Calculated properties

[HSE06] HZO (HfZrO4) (space group P2_1), rhodium dopant on a hafnium site, an ordered alloy, with the pure elements as reservoirs (remark: a hybrid suits this metal reservoir poorly; not checked against measurements): ΔEf(q = -2) with the Fermi energy at the VBM = 15.37 eV, ΔEf(q = -3) with the Fermi energy at the VBM = 19.54 eV
[r2SCAN with HSE06 band edges] cubic Sc2O3 (space group Ia-3), Bi on Sc's site, on the 8a site with 6 O neighbours at a mean 2.12 Å, in the growth that favours it most, with chemical potentials relative to the elements of -1.56 eV for Bi and -8.01 eV for Sc (remark: not checked against measurements): ΔEf(q = +2) with the Fermi energy at the VBM = -2.76 eV, ΔEf(q = +1) with the Fermi energy at the VBM = -0.79 eV, ΔEf(q = 0) with the Fermi energy at the VBM = 1.04 eV, ΔEf(q = -1) with the Fermi energy at the VBM = 5.95 eV, ΔEf(q = -2) with the Fermi energy at the VBM = 10.81 eV, formation energy for EF in the middle of the band gap = 1.04 eV